The (F_O–N_O) defect complex in ferroelectric orthorhombic HfO2 (charge +2, at a 3-fold site of O, C1 symmetry, local vibrational mode: the only one) was studied in RPBE at r2SCAN's lattice (remark: its lab check passed, but had no case like this; may lie within the host's longitudinal optical band), where its mode frequency (harmonic) equals 785 cm⁻¹. The (C_Si–P_Si) defect complex in β-Si3N4 (charge -1, C1 symmetry, local vibrational mode: the 2nd highest of 5, mainly a stretch of N-C, in a phonon gap) was studied in r2SCAN (remark: its lab check passed, but had no case like this), where its mode frequency (harmonic) equals 832 cm⁻¹, its harmonic frequency with ¹³C substituted for ¹²C at the defect C atom equals 829 cm⁻¹ and its harmonic wavenumber after ¹⁴N → ¹⁵N isotope substitution at an N site 1.53 Å from the defect C atom equals 825 cm⁻¹. Within PBEsol at r2SCAN's lattice, the (La_Al–H_i) defect complex in alpha-Al2O3 (charge +1, C1 symmetry, local vibrational mode: the highest of 2, mainly a stretch of O-H) (remark: rough, as the stretch pulls hard on its neighbours) is found to have a mode frequency (harmonic) of 3061 cm⁻¹. Within r2SCAN+rVV10, the band of the twist of NH2 bonded to two Ru (one mode per cell) at the reacting site after the step NH3 → NH2* + H* (NH3 dissociates at a bond to H) on Ru(0001) (clean) (slab model with a cell area of 1.0 nm²) (remark: such values missed their lab check in r2SCAN+rVV10; the product may have lower forms) is found to have a harmonic normal-mode frequency of 629 cm⁻¹ and a harmonic wavenumber after deuteration (H → D) of 448 cm⁻¹. Within r2SCAN+rVV10, the band of the bend of SiH bonded to three Si (2 modes per cell) at the reacting site after the step Si-H* + MoO2Cl2 → Si-MoO2Cl* + HCl on 2×1-reconstructed (100) face of silicon with one hydrogen atom chemisorbed on every dimer atom (slab model with a cell area of 1.2 nm²) (remark: the product may have lower forms) is found to have an intensity-weighted band centre (harmonic) of 617 cm⁻¹ and a harmonic wavenumber after deuteration (H → D) of 456 cm⁻¹. Within r2SCAN, C on Si's site next to N on C's site in 4H-SiC in P63mc (4H polytype, charge +1, Cs symmetry, local vibrational mode: the highest of 3) (remark: may lie within the host's longitudinal optical band) is found to have a mode frequency (harmonic) of 1003 cm⁻¹ and a harmonic frequency with ¹³C substituted for ¹²C at the defect C atom of 983 cm⁻¹. Within PBEsol, the band of the bend of OH bonded to Si (one mode per cell) at the reacting site after the step O-H* + O-Hf(NEtMe)3* → (O)2Hf(NEtMe)2* + HNEtMe (earlier: Hf(NEtMe)4 binds at O-H and loses NEtMe as HNEtMe) on amorphous SiO2 surface with 4.1 OH groups per nm² (slab model with a cell area of 1.5 nm²) (remark: such values missed their lab check in r2SCAN+rVV10; one small patch, and a learned potential made the glass; the product may have lower forms) is found to have a harmonic normal-mode frequency of 917 cm⁻¹. The band of the umbrella of CH3 bonded to N (2 modes per cell) at the reacting site after the step Ge-H* + SiMe3(NMe2) → Ge-NMe2* + SiHMe3 on 2×1-reconstructed (100) face of germanium with one hydrogen atom chemisorbed on every dimer atom (slab model with a cell area of 1.3 nm²) was studied in PBEsol (remark: the product may have lower forms), where its intensity-weighted band centre (harmonic) equals 1371 cm⁻¹.